We ran LC-ωPBE-D3(BJ)/SMD//B3LYP-D4 on HF$_2$⁻-mediated Sn–O bond cleavage in the Sn(OH)$_3$-OSi(OH)$_3$ cluster model of tin silicate in aqueous solution (explicit solvation by 3 further H2O, 1 mol dm⁻³ etchant, mechanism in which the metal first coordinates the new ligand) (remark: this method missed its lab check; the change with temperature is unreliable; the metal has fewer neighbors than in many solids, so may react far more easily than its film; the metal may hold too few waters; ωB97M-V's barriers on metals are below measured ones; forms with a further bridge, which can be much lower, were left out) and found that its decadic logarithm of the Eyring–Polanyi rate per bond in s⁻¹ at 80 °C with etchant at 1 mol dm⁻³ is 5.2.